formula	space group	system	theory	remark	result
F on O's site in amorphous In-Ga-Zn oxide (In:Ga:Zn = 4:1:1)	-	at an O site originally bonded to Ga at 1.98 Å, In at 2.11 Å, In at 2.23 Å, In at 2.43 Å	HISS	a learned potential made the glass; not checked against measurements; one site in one model	reaction energy ΔE for V_O (charge +2) + ½F$_{2}$ → filled site (charge +1) with E$_{F}$ at the conduction band minimum (negative if favourable) -4.93 eV
gas-phase reaction Ir(acac)(CO)2 → Ir(CO)2 + acac	-	acac: acetylacetonate	ωB97M-V//PBE0-D3(BJ)	not checked against measurements; spin-orbit coupling is treated only roughly	ΔH$_{r}$(T = 298 K) 417.6 kJ mol⁻¹
gaseous Ir(hfac)	-	name: (hexafluoroacetylacetonato)iridium	ωB97X-D3(BJ)	-	zero point energy (ZPE) 1.863 eV
amorphous Si3N4 with 4.3 NH2 and 4.3 NH per nm², carrying the product of Ru(dmbd)(CO)3 → Ru(dmbd)(CO)2* + CO	-	reaction Ru(dmbd)(CO)2* + H2 → Ru(dmbd)(CO)(H2)* + CO (with the co-reactant's H-H bond parted), 1.16 nm² cell, gas at 10 Pa	transition-state theory on optB88-vdW//r²SCAN+rVV10	not checked against measurements; its edge-sharing tetrahedra may be unusually reactive; one patch of a glass that a learned potential made; the ligand could probably leave far faster unaided; the slab has a lower form; with estimated vibrations	decadic logarithm of the rate coefficient in s⁻¹ for reaction out of the adsorbed state at 250 °C -9.1
α-cristobalite SiO2(101) with 4.9 single silanols per nm²	-	N atom (in C9H23HfN3; bonded to 2 C and Hf) of the adsorbed product of the step O-Hf(NEtMe)3* + H → O-Hf(NEtMe)2(NMeCHMe)* + H2 (earlier: Hf(NEtMe)4 binds at O-H and loses NEtMe as HNEtMe), coverage 0.61 per nm²	r²SCAN ΔSCF on r²SCAN+rVV10 geometries	its lab check passed, but had no case like this; the product may have lower forms	nitrogen 1s ionisation energy referred to the adsorbate-free surface's vacuum level after calibration against a single measured line 402.64 eV
H-capped Si$_{0.75}$Ge$_{0.25}$(001)-2×1	-	reaction H* + H* → H2(g) (recombinative desorption) at the two atoms of one dimer (Si-H and Si-H), 2.41 nm² cell	ωB97M-V//r²SCAN+rVV10 with a CCSD(T) cluster correction	not checked against measurements; one random arrangement of the alloy	net reaction energy to the desorbed, separated products 2.23 eV; reaction energy with products still adsorbed 2.18 eV; E$_{des}$ (product) 0.04 eV
amorphous In-Ga-Zn oxide (In:Ga:Zn = 5:1:3)	-	O atom (neighbours In at 2.12 Å (which has 5 O), In at 2.13 Å (5 O), In at 2.17 Å (5 O); 2.41 Å from the defect) at an O vacancy (charge +1; the missing O was bonded to 3 In and 1 Zn; nearest metals Zn at 1.9 Å, In at 2.1 Å, In at 2.2 Å, In at 2.8 Å and Zn at 3.0 Å)	r2SCAN	a learned potential made the glass; it may ionize in a larger cell; this form is never the stable one in HSE06	atomic s spin population ρ$_{s}$ in the PAW sphere 0.007 electrons; α minus β p-electron population in the atom's PAW sphere 0.033 electrons
4H-carborundum	P6$_{3}$mc	complex of a B dopant on a C site and an O dopant on a C site ($\mathrm{B_{C}}$–$\mathrm{O_{C}}$), 4H polytype, charge 0, spin 1/2, on the hexagonal site of C and the quasi-cubic site of C, about Cs symmetry, nucleus: C with 4 Si at 1.87 to 1.88 Å, 1.87 Å from the atom with the most spin	r²SCAN on HSE06 geometries	in a test radical the isotropic part was over 25% off the all-electron value	¹³C isotropic hyperfine parameter a$_{iso}$ 10.3 MHz; axial component b of the carbon-13 hyperfine tensor (A∥ = a + 2b) 3.52 MHz
gaseous SiFCl2	-	name: dichlorofluorosilyl radical	ωB97X-D3(BJ)	-	Hirshfeld charge on Si 0.37 e; Hirshfeld charge on F -0.19 e; partial charge per Cl atom (Hirshfeld) -0.09 e; spin population (Hirshfeld) of the silicon atom 0.70; spin population (Hirshfeld) of the fluorine atom 0.06; per-atom Cl Hirshfeld spin population 0.12
isolated slab of 6 cation layers cleaved from bulk rutile TiO$_{2}$ (P42/mnm) along the (101) plane	-	2×1 cell, with 1 × (O replaced by 2 F) on each face per 50 Å² cell	one-shot HSE06 on r²SCAN+rVV10 orbitals and geometries	not checked against measurements; one-shot gaps come out too wide in this compound; the k-mesh can miss a band edge	EA (average of both surfaces) 4.42 eV; computed band gap E$_{g}$ (counting any surface states) 4.01 eV
gas-phase reaction SiI2 → SiI + I	-	-	a collision-limit estimate on CCSD(T)//PBE0-D3(BJ) with Lindemann falloff	not checked against measurements	log10 of the upper limit to the rate constant in s⁻¹ at 300 °C in 100 Pa of N$_{2}$ -14.4
O interstitial in amorphous In-Zn-O (In:Zn = 1:3)	-	at a site where it rests at charge 0 as a peroxide ion, with O bonded to Zn at 1.98 Å, In at 2.18 Å, and O bonded to Zn at 1.94 Å, Zn at 2.08 Å, In at 2.27 Å, Fermi level at the conduction band minimum, against ½O2	DD-PBE0	a learned potential made the glass; not checked against measurements, and a related check on crystals missed; one site in one model; includes a lasting rearrangement of the glass	formation energy of the defect in the 0 charge state 0.88 eV
gas-phase reaction HF + cyclo[CH2SiH2CH2SiH2] → CH3SiH2CH2SiH2F	-	second reactant: a molecular model of a carbosilane ring of two Si; surface modeled: a low-k organosilicate	r²SCAN-D4//ωB97X-D3(BJ)	not checked against measurements	activation enthalpy ΔH‡ at 298 K for the singlet pathway from isolated reactants 79.4 kJ mol⁻¹
the aqueous equilibrium [Zn(NO3)(H2O)5]⁺ + NO3⁻ ⇌ [Zn(NO3)2(H2O)4] + H2O	-	ligand, in any protonation state: nitrate	ωB97M-V/SMD//B3LYP-D4 with 12 explicit outer waters	this method missed its lab check; the method's mean absolute error on like measurements is 1.8 log units	log10 K$_{assoc}$ at T = 25 °C 1.5; Δ$_{r}$G° at 25 °C -8.6 kJ mol⁻¹
gas-phase dissociative electron attachment e⁻ + Te(NH2)(NEtMe) → Te(NEtMe)⁻ + NH2	-	-	r²SCAN-D4//ωB97X-D3(BJ)	not checked against measurements	minimum energy thermochemically required for the reaction at 0 K 0.44 eV
single gold adatom on a bare TiN(100) surface	-	-	r²SCAN+rVV10	this method missed its lab check on metal adatoms; the program warned about an electronic state	adatom adsorption energy E$_{ads}$ (gas-phase atom as zero, negative if bound) -2.789 eV